r²SCAN on r²SCAN+rVV10 geometries gives a Br atom (bonded to Si and Co of the surface) of adsorbed atomic Br on uncovered (111) face of CoSi₂ with a terminal silicon–cobalt–silicon trilayer (adsorbed at an areal density of 0.91/nm²) a ground-state partial charge on Br from Bader analysis of -0.53 e, a Bader charge of Br with the core hole (hole charge included) of -0.02 e and an adsorbate Bader electron gain in the core-hole state (overstates charge transfer) of 0.49.
r²SCAN on r²SCAN+rVV10 geometries gives a Br atom (bonded to Hf of the surface; accepting an H bond from O) of reacted HBr (split into Br (on Hf) and H (on O)) on clean (001) face of HfO₂ in the monoclinic phase (adsorbed at an areal density of 0.95/nm²) (remark: the surface is metastable, as it has a lower form; other products may be lower) a ground-state partial charge on Br from Bader analysis of -0.65 e, a Bader charge of Br with the core hole (hole charge included) of 0.09 e and an adsorbate Bader electron gain in the core-hole state (overstates charge transfer) of 0.26.
r²SCAN on r²SCAN+rVV10 geometries predicts that a Br atom (bonded to Hf; accepting an H bond from O; one of 4 alike) of intact adsorbed HfBr4 on α-cristobalite SiO₂(101) surface with 2.4 OSi(CH3)3 and 2.4 OH groups per nm² (adsorbed at an areal density of 0.61/nm²) (remark: one of several forms of this termination) has a ground-state partial charge on Br from Bader analysis of -0.60 e, a Bader charge of Br with the core hole (hole charge included) of 0.08 e, an adsorbate Bader electron gain in the core-hole state (overstates charge transfer) of 0.14 and a highest minus lowest initial-state Br 3d5/2 core-level shift (CLS) among like atoms of 0.42 eV.
r²SCAN on r²SCAN+rVV10 geometries gives a Br atom (bonded to Ti, and to 3 Ru of the surface; one of 2 alike) of intact adsorbed TiBr4 on adsorbate-free Ru (0001) facet (adsorbed at an areal density of 0.99/nm²) (remark: partly dissociated, with a bond stretched by over 18%) a ground-state partial charge on Br from Bader analysis of -0.42 e, a Bader charge of Br with the core hole (hole charge included) of -0.01 e and an adsorbate Bader electron gain in the core-hole state (overstates charge transfer) of 0.68.
r²SCAN on r²SCAN+rVV10 geometries gives a Br atom (bonded to Hf, and to Mo of the surface; one of 2 alike) of intact adsorbed HfBr4 on adsorbate-free Mo (110) facet (adsorbed at an areal density of 0.89/nm²) (remark: partly dissociated, with a bond stretched by over 18%) a ground-state partial charge on Br from Bader analysis of -0.63 e, a Bader charge of Br with the core hole (hole charge included) of -0.06 e and an adsorbate Bader electron gain in the core-hole state (overstates charge transfer) of 0.67.
r²SCAN on r²SCAN+rVV10 geometries gives a Br atom (bonded to Si; Br-Si 2.40 Å; one of 2 alike) of intact adsorbed SiBr4 on amorphous Al₂O₃ bearing 7.2 OH groups per square nanometer (adsorbed at an areal density of 0.90/nm²) (remark: one small patch, and a learned potential made the glass; the surface is metastable, as it has a lower form; at best metastable, as a reacted form is lower) a ground-state partial charge on Br from Bader analysis of -0.67 e, a Bader charge of Br with the core hole (hole charge included) of 0.06 e, an adsorbate Bader electron gain in the core-hole state (overstates charge transfer) of 0.10 and a highest minus lowest initial-state Br 3d5/2 core-level shift (CLS) among like atoms of 0.23 eV.
r²SCAN on r²SCAN+rVV10 geometries predicts that a Br atom (bonded to 2 Ru of the surface) of reacted TiBr4 (split into Br3Ti (on Al and Ru) and Br (on Ru)) on pristine RuAl(110) (adsorbed at an areal density of 1.00/nm²) (remark: other products may be lower) has a ground-state partial charge on Br from Bader analysis of -0.47 e, a Bader charge of Br with the core hole (hole charge included) of -0.02 e and an adsorbate Bader electron gain in the core-hole state (overstates charge transfer) of 0.63.
DFT (r2SCAN) predicts that vacancy-trapped bromine in iridium [Fm3̄m, cubic] (Br adjacent to 12 Ir) has a Bader charge on Br of 0.02 e and a Br Bader volume of 14.1 Å³.